Calculated properties

rev-vdW-DF2//PBE0-D3(BJ) gives the gas-phase reaction Al(C2H5)2(acac) → AlH(C2H5)(acac) + C2H4 (acac: acetylacetonate) (remark: the same calculation in ωB97M-V missed its lab check on main-group barriers) an activation enthalpy at 298 K (one step) of 199.8 kJ mol⁻¹.
r²SCAN-D4//ωB97X-D3(BJ) gives the gas-phase oxidative addition IrH(CO)3 + NH3 → IrH2(NH2)(CO)3 (remark: the same calculation in ωB97M-V missed its lab check on activation energies) a Δ‡H at 298 K (singlet PES, referenced to separated reactants) of 112.6 kJ mol⁻¹.
ωB97M-V//PBE0-D3(BJ) predicts that the gas-phase reaction W(NMe2)6 + NH3 → W(NH2)(NMe2)5 + HNMe2 (remark: not checked against measurements; the barrier from the reactants' complex may be much higher) has a single-step enthalpy of the transition state relative to separated reactants at 298 K of 248.4 kJ mol⁻¹, an activation Gibbs energy ΔG‡ at 298 K and 1 bar for a single step, with separated reactants as the zero of energy of 300 kJ mol⁻¹, an activation Gibbs energy ΔG‡ at 500 K and 1 bar for a single step, with separated reactants as the zero of energy of 334 kJ mol⁻¹ and an activation Gibbs energy ΔG‡ at 700 K and 1 bar for a single step, with separated reactants as the zero of energy of 367 kJ mol⁻¹.
CCSD(T)//PBE0-D3(BJ) predicts that the gas-phase reaction BMe2(NEtMe) → BHMe2 + MeN=CHMe (remark: not checked against measurements) has an enthalpy of activation at 298 K (one step) of 231.9 kJ mol⁻¹.